| Formula | System | Functional | Remark | Fraction of the band's vibrational character from the assigned motion [%] |
|---|---|---|---|---|
| (101)-oriented alpha-cristobalite SiO$_{2}$ with 4.9 Q3 Si-OH surface sites per nm² | band of the C-C stretch of CH3 bonded to C (mixed with the rock of CH3 bonded to C; bend of CH bonded to two C and Ru; one mode per cell) at the reacting site after the step O-H* + Ru(EtCp)(dmpd) → O-Ru(EtCp)* + Hdmpd (dmpd = 2,4-dimethylpentadienyl), 1.6 nm² surface cell | r2SCAN+rVV10 | the product may have lower forms | 42 |